| crystal | space group | case | functional | remark | result |
|---|---|---|---|---|---|
| gas-phase ion-pair formation e⁻ + BCl2(OPh) → BCl(OPh)⁺ + Cl⁻ + e⁻ | - | - | ωB97M-V//ωB97X-D3(BJ) | not checked against measurements | thermochemical threshold Eth(0 K) 8.05 eV |
| HfZrO4 | P21 | In on Hf's site, an ordered alloy | DD-RSH-CAM | this method missed its lab check | highest thermodynamically stable charge state 1 e; lowest stable net charge -1 e |
| Ti2AlC | P6_3/mmc, No. 194 | O bound to the C vacancy | RPBE on rescaled r2SCAN geometries | not checked against measurements | log10 of the vacancy-to-host-atom ratio at which half of the oxygen is trapped at 100 °C -36.9; log10 of the vacancy-to-host-atom ratio at which half of the oxygen is trapped at 400 °C -20.7; log10 of the vacancy-to-host-atom ratio at which half of the oxygen is trapped at 800 °C -13.1 |
| the reaction 1/2 RuSi(s) + SiHCl3(g) → 1/4 Ru2Si3(s) + 3/4 SiCl4(g) + 1/2 H2(g) | - | - | r2SCAN+rVV10//rev-vdW-DF2 | not checked against measurements | electronic energy of reaction -0.12 eV; Gibbs free energy of reaction at 200 °C and 1 bar partial pressure of each gas -0.19 eV; Gibbs free energy of reaction at 300 °C and 1 bar partial pressure of each gas -0.20 eV; Gibbs free energy of reaction at 400 °C and 1 bar partial pressure of each gas -0.21 eV |
| PtSi thermal ALD (Pt(CH3)2(CO)2 → SiH3CH3 pulse sequence) on PtSi(011) (Si-terminated, b < a < c) | - | doses: 10 Pa for 2 s then 100 Pa for 10 s, with 5 s purges | a mean-field microkinetic model on rev-vdW-DF2 (worse than guessing on published processes) | this model missed its lab check; growth from the precursor alone may be false; the model has no sink for the precursor's carbon, so any that stays limits growth; saturation is unsure, as dense layers rebuild the surface; by-products leave only because the model's crowding weakens their binding; unlimited, CVD-like growth from an endless supply of gas, with solid C favoured | net Pt deposition per ALD cycle at 300 °C 0.70 atoms/nm²; net Si deposition per ALD cycle at 300 °C 0.70 atoms/nm²; net Pt deposition per ALD cycle at 400 °C 5.5 atoms/nm²; net Si deposition per ALD cycle at 400 °C 5.5 atoms/nm² |
| gaseous Ir(CO)(NH3) | - | name: ammine(carbonyl)iridium | B2GP-PLYP-D3(BJ)//ωB97X-D3(BJ) | not checked against measurements | ionization energy without geometry relaxation 7.72 eV; ionization energy (adiabatic) 7.69 eV |
| OH-terminated amorphous SiO2 (4.1 OH nm⁻²) | - | reaction O-H* + Hf(OtBu)4 → O-Hf(OtBu)3* + tBuOH (Hf(OtBu)4 = tetrakis(tert-butoxo)hafnium) at a full inhibitor layer of trimethoxy(propyl)silane (bound by Si(nPr)(OMe)3 + H* → SiC5H13O2* + CH4O; 2.8 per nm²), in-plane cell area 1.45 nm² | optB88-vdW//r2SCAN+rVV10 | not checked against measurements; from a constrained structure, not a true saddle; one patch of a glass that a learned potential made; the slab has a lower form | energy of the transition state with respect to the separated reactants 3.52 eV; activation energy Ea referenced to the adsorbed state 4.78 eV |
| amorphous InGaZnO4 (cooled at 270 K/ps) | - | In atom (with a share of the trapped electrons; neighbours O at 2.15, 2.20, 2.20 and 2.24 Å; nearest metal Zn at 2.83 Å; 1.75 Å from the defect) at an O vacancy (charge 0; the missing O was bonded to 1 In and 2 Zn; nearest metals Zn at 1.4 Å, In at 1.7 Å, Zn at 1.8 Å, In at 3.2 Å and Zn at 3.5 Å) | HSE06 ΔSCF on r2SCAN geometries | not checked against measurements; a learned potential made the glass; the structure isn't a minimum in HSE06 | In 3d core-level binding energy shift relative to the In average in the defect-free film 0.10 eV |
| zinc-blende BP | F-43m | interstitial C, charge +1, 1 unpaired electron, no free-carrier scattering, 1e20 defects/cm³ | r2SCAN + T-matrix and Boltzmann transport | this method missed its lab check on dopants that give free carriers; leaves out scattering by the defect's spin or reorientation | average defect scattering rate of 1.5 THz phonons from the force-constant difference alone 0.13 ns⁻¹; average defect scattering rate of 2 THz phonons from the force-constant difference alone 0.43 ns⁻¹; average defect scattering rate of 3 THz phonons from the force-constant difference alone 2.8 ns⁻¹; average defect scattering rate of 4 THz phonons from the force-constant difference alone 13 ns⁻¹; average defect scattering rate of 6 THz phonons from the force-constant difference alone 110 ns⁻¹; average defect scattering rate of 8 THz phonons from the force-constant difference alone 88 ns⁻¹ |
| non-crystalline In–Ga–Zn oxide with [In]:[Ga]:[Zn] = 10:1:1 | - | O atom (bonded to 2 In and 1 Ga; 2.28 Å from the defect) at interstitial H (charge +1; as a hydroxyl; nearest metals In at 2.5 Å, In at 2.7 Å, Ga at 2.7 Å, In at 2.8 Å and In at 2.9 Å) | DFT (r2SCAN) | such values missed their lab check; a learned potential made the glass; includes a lasting rearrangement of the glass | ¹⁷O quadrupolar coupling constant C_Q 4.95 MHz; quadrupolar asymmetry parameter ηQ 0.23 |
| fluorine-passivated Si(100)-2×1 surface with one fluorine atom on each dimer atom | - | etch step (*Ge)(*Si)(*SiF)SiF + HF(g) → (*Si)(*SiF)SiF2 + *GeH (HF breaking the Si-Ge back bond; Ge in place of one of the site's Si neighbours), A_cell = 1.18 nm² | transition-state theory on RPBE//r2SCAN+rVV10 | r2SCAN+rVV10 missed its lab check on barriers | base-10 logarithm of the reaction rate in s⁻¹ per unoccupied site, starting from the gaseous reactant at 1 Torr and 25 °C -21.0; base-10 logarithm of the reaction rate in s⁻¹ per unoccupied site, starting from the gaseous reactant at 1 Torr and 250 °C -10.7; base-10 logarithm of the reaction rate in s⁻¹ per unoccupied site, starting from the gaseous reactant at 1 Torr and 600 °C -5.2 |
| zb-AlN:Sc with Sc on 50% of cation sites | - | stress-free, Al24Sc24N48 SQS supercell, one configuration | DFT-PBEsol | - | a 4.610 Å |
| gaseous TaO | - | name: tantalum monoxide | CCSD(T)//ωB97X-D3(BJ) | not checked against measurements; includes a large, rough spin-orbit shift | VEA 0.78 eV; adiabatic electron affinity (EA_a) 0.86 eV; E(neutral) − E(anion) at the anion's equilibrium geometry 0.88 eV |
| clean Co(0001) | - | band of the in-plane vibration of H bonded to three Co (the higher in wavenumber of 2 such; one mode per cell) at the reacting site after the step EtSH → SEt* + H* (EtSH dissociates at a bond to H), 0.8 nm² per periodic cell | DFT-PBEsol | such values missed their lab check in r2SCAN+rVV10; the product may have lower forms | harm. freq. 931 cm-1 |
| gas-phase silylation Ir(acac)(CO)2 + SiH4 → Ir(SiH3)(CO)2 + Hacac | - | Hacac: acetylacetone (enol), acac: acetylacetonate | transition-state theory with Eckart tunneling on ωB97M-V//ωB97X-D3(BJ) | not checked against measurements | base-10 logarithm of the high-pressure-limit probability of reaction per collision at 100 °C -19.6; base-10 logarithm of the high-pressure-limit probability of reaction per collision at 200 °C -16.1; base-10 logarithm of the high-pressure-limit probability of reaction per collision at 300 °C -13.8; base-10 logarithm of the high-pressure-limit probability of reaction per collision at 400 °C -12.2 |
| non-crystalline In–Ga–Zn oxide with [In]:[Ga]:[Zn] = 1:4:1 | - | O atom (neighbours Ga at 1.97 Å (which has 6 O), Ga at 2.00 Å (5 O), In at 2.11 Å (6 O), In at 2.30 Å (5 O); 3.09 Å from the defect) at an O vacancy (charge +1; the missing O was bonded to 1 In, 2 Ga and 1 Zn; nearest metals In at 2.1 Å, Ga at 2.4 Å, Zn at 2.6 Å, Ga at 2.8 Å and Zn at 3.2 Å) | LAK on r2SCAN geometries | not checked against measurements; a learned potential made the glass; this form is never the stable one in HSE06 | contact hyperfine parameter for O-17 -41.5 MHz; principal value of A(¹⁷O) with the smallest magnitude -34.3 MHz; ¹⁷O hyperfine tensor eigenvalue of second-largest magnitude -34.4 MHz; largest-magnitude principal value of the ¹⁷O hyperfine tensor -56.0 MHz |
| SiCl4 adsorbed on graphite(0001) | - | intact molecule, surface coverage 0.77 nm^-2 | r2SCAN+rVV10 | - | minimum nonbonded Cl(ads)···C(surf) distance 3.48 Å; maximum change in Si–Cl bond length upon adsorption 0.000 Å |
| pair of neutral Rb and Xe atoms in vacuum | - | lowest state identified, spin-unrestricted SCF | scalar-relativistic r2SCAN | - | ⟨S²⟩(R = 2.2 Å) 0.75; ⟨S²⟩(R = 2.4 Å) 0.75; ⟨S²⟩(R = 2.6 Å) 0.75; ⟨S²⟩(R = 2.8 Å) 0.75; ⟨S²⟩(R = 3 Å) 0.75; ⟨S²⟩(R = 3.25 Å) 0.75 |
| reaction of Ti(N(CH3)2)2Cl2* with Al(CH3)2Cl* to give Ti(N(CH3)2)2Cl* and Al(CH3)2Cl2* on Al-terminated γ-TiAl(110) | - | - | rev-vdW-DF2 | this method missed its lab check; close to its periodic image, so may depend on the cell's size; further bonds break past the saddle | energy barrier measured from the isolated adsorbed reactants 0.86 eV |
| gaseous Ni(C5H5)2 | - | from the crystal with space group P21/c, 2 formula units per primitive cell, an ordered model of a disordered crystal | rev-vdW-DF2 | - | magnitude of the molecular dipole 0.00 D; lowest ω_harm 14 cm-1; average nickel–carbon bond length 2.174 Å |
| bare Mo(110) | - | reaction MoO2Cl2 → MoOCl2* + O* at a full inhibitor layer of methanesulfonic acid (bound by MeSO3H → CH3SO3* + ½ H2; 5.9 per nm²), 1.54 nm² cell | rev-vdW-DF2//r2SCAN+rVV10 | not checked against measurements; includes a rearrangement of the surface; the inhibitors move aside, over an unknown barrier | reaction energy with the products still adsorbed, referenced to the separated reactants -0.53 eV |
| gaseous RhCl(NH2)⁺ | - | triplet, cation of: amidochlororhodium | PBE0-D3(BJ)//ωB97X-D3(BJ) | the singlet is spin-contaminated, so the true gap is probably about twice this | electronic energy of the singlet state with respect to the triplet state 0.09 eV |
| reaction cyclo[CH(Si)CHCHCHCH]* → (Cp)* + Si* on Sc/Si-terminated ScSi(010) (axes c < a < b) | - | - | harmonic transition-state theory on optB88-vdW//rev-vdW-DF2 | the same calculation in rev-vdW-DF2 missed its lab check on barriers; the saddle has no imaginary mode on a rigid slab | log10(k1/s⁻¹), forward step, T = 200 °C 10.2; log10(k1/s⁻¹), forward step, T = 300 °C 10.6; log10(k1/s⁻¹), forward step, T = 400 °C 10.8 |
| AlB2-type YB2 | P6/mmm | r2SCAN structure | LAK | - | resistivity–mean free path product for transport along a, constant-λ approximation 11.6 ×10⁻¹⁶ Ω m²; ρλ along the c axis at constant λ 15.5 ×10⁻¹⁶ Ω m²; ρλ (constant λ, from direction-averaged σ) 12.7 ×10⁻¹⁶ Ω m² |
| aqueous cleavage of the Si-N bond of Si(NHSiH3)2F-NHSiH3 (a cluster model of silicon nitride) by NH2OH (by its O) | - | microsolvated by 3 extra waters, 1 mol/L etchant, associative route | LC-ωPBE-D3(BJ)/SMD//B3LYP-D4 | this method missed its lab check; ωB97M-V's Si-N barriers are far below those from measured etch rates | maximum Gibbs energy rise from the reactants or any minimum to a later transition state at 25 °C 65.8 kJ/mol; log10 k (Eyring, per bond, k in s⁻¹, 25 °C, 1 M etchant) 1.3 |
| dissociative electron attachment to gas-phase MoF3Cl3 yielding Cl⁻ and MoF3Cl2 | - | - | CCSD(T)//ωB97X-D3(BJ) | not checked against measurements; some of this molecule's thresholds have a large triples correction | thermochemical threshold Eth(0 K) -1.92 eV |
| IrAl | Pm-3m, No. 221 | O bound to the Ir vacancy, O adjacent to 4 Al and 1 Ir | DFT (r2SCAN) | the real crystal is probably full of vacancies, unlike this ideal one | net Bader charge of oxygen -1.60 e; QTAIM atomic basin volume of O 11.0 Å3 |
| gas-phase dissociative electron attachment e⁻ + InMe2(OH) → InMe2 + OH⁻ | - | - | PBE0-D3(BJ)//ωB97X-D3(BJ) | not checked against measurements | thermochemical threshold Eth(0 K) 2.25 eV |
| amorphous In-Ga-Zn oxide (In:Ga:Zn = 2:3:1) | - | In atom (neighbours O at 2.16, 2.18, 2.20, 2.24, 2.30 and 2.32 Å; nearest metal Ga at 3.12 Å; 2.5 Å from the defect) at an O vacancy (charge +1; the missing O was bonded to 3 In; nearest metals In at 2.0 Å, In at 2.1 Å, In at 2.5 Å, Zn at 3.4 Å and Ga at 3.5 Å) | DFT (r2SCAN) | a learned potential made the glass; this form is never the stable one in HSE06 | l = 0 component of the spin population in the atom's PAW augmentation sphere 0.003 electrons; α minus β p-electron population in the atom's PAW sphere 0.001 electrons; nd↑ − nd↓ in the atom's PAW sphere 0.001 electrons |
| gas-phase dissociative electron attachment e⁻ + dmbd → CH3CCH2⁻ + CH3CCH2 | - | parent molecule: 2,3-dimethyl-1,3-butadiene | PBE0-D3(BJ)//ωB97X-D3(BJ) | not checked against measurements | thermochemical threshold Eth(0 K) 4.01 eV |
| gas-phase dissociative ionization e⁻ + InMe2(CH2tBu) → InMe(CH2tBu) + CH3⁺ + 2 e⁻ | - | - | ωB97M-V//ωB97X-D3(BJ) | not checked against measurements | thermochemical threshold Eth(0 K) 12.49 eV |
| amorphous Si3N4, surface groups: 4.3 NH2/nm² + 4.3 NH/nm² | - | reaction N-H* + MoCl5 → N-MoCl4* + HCl at a full inhibitor layer of trichloro(propyl)silane (bound by Si(nPr)Cl3 + H* → SiC3H7Cl2* + HCl; 2.6 per nm²), 1.16 nm² supercell, gas pressure 10 Pa | transition-state theory on rev-vdW-DF2//r2SCAN+rVV10 | not checked against measurements; from a constrained structure, not a true saddle; its edge-sharing tetrahedra may be unusually reactive; one patch of a glass that a learned potential made; the slab has a lower form; with estimated vibrations | Arrhenius parameter Ea for the rate constant from the adsorbed state at 400 °C 1.86 eV; base-10 logarithm of the unimolecular rate constant from the adsorbed state in s⁻¹ at 400 °C -3.2; base-10 logarithm of the reverse rate coefficient in s⁻¹ at 400 °C 12.1; log10 of the reactive uptake coefficient at 400 °C -15.9 |